Calculated properties

## NiRuTaTe₂ in P2₁/m, No. 11
r2SCAN+rVV10 results
volume per atom: 20.5 A^3/atom

## Fe₃Co₃Be₂ in P4mm, No. 99
revTPSS results
volume per atom: 9.9 A^3/atom

## Cu₅Al₃F₂₄ in C2/m, No. 12
r2SCAN+U results
volume per atom: 14.8 A^3/atom

## MgZrS₃ in R-3, No. 148
DFT-r2SCAN results
volume per atom: 21.1 A^3/atom

## Y₆RhO₁₂ in R-3, No. 148
DFT-r2SCAN results
volume per atom: 13.4 A^3/atom

## Zn2NiO3 in P-3m1
DFT-HSE06 results
volume per atom: 9.6 A^3/atom

## CuAlSeS in Pna21
DFT-HSE06 results
volume per atom: 20.3 A^3/atom

## DyMnSi in Pnma, No. 62
DFT-r2SCAN results
volume per atom: 19.0 A^3/atom

## SrAg₂SnO₄ in P-1, No. 2
DFT-r2SCAN results
volume per atom: 16.3 A^3/atom

## BaCoGaN₂ in P2₁, No. 4
DFT-r2SCAN results
volume per atom: 17.8 A^3/atom

## In2SnO4 in P21/c
r2SCAN+rVV10 results
volume per atom: 16.1 A^3/atom

## SbTe₃ in C2/m, No. 12
r2SCAN+rVV10 results
volume per atom: 33.7 A^3/atom

## Sc₂Co₄H in R3m, No. 160
DFT-r2SCAN results
volume per atom: 12.2 A^3/atom

## Ca₃NbO₅ in P2₁/c, No. 14
DFT-r2SCAN results
volume per atom: 13.1 A^3/atom

## Li₃In₃Sn₅ in P-43m, No. 215
r2SCAN+rVV10 results
volume per atom: 26.9 A^3/atom

## GeC in C2/m, No. 12
r2SCAN+rVV10 results
volume per atom: 16.1 A^3/atom

## Ca₄AuSb₃ in P2₁/c, No. 14
DFT-r2SCAN results
volume per atom: 32.6 A^3/atom

## Cu₃Al₂O₆ in C2/m, No. 12
r2SCAN+U results
volume per atom: 9.6 A^3/atom

## LiInSe₂ in Pmc2₁, No. 26
DFT-r2SCAN results
volume per atom: 26.3 A^3/atom

## Ba₂Y₂S₅ in P2₁/m, No. 11
DFT-HSE06 results
volume per atom: 27.6 A^3/atom

## Ti₃GaB₈ in P6/mmm, No. 191
DFT-r2SCAN results
volume per atom: 8.6 A^3/atom

## SrFe₆Sb in C2/m, No. 12
DFT-r2SCAN results
volume per atom: 18.4 A^3/atom

## ordered Hg₀.₅Zn₀.₅Te in P-4m2, No. 115
DFT-r2SCAN results
volume per atom: 31.8 A^3/atom

## V5CoGa4 in P4/m
DFT-r2SCAN results
volume per atom: 13.6 A^3/atom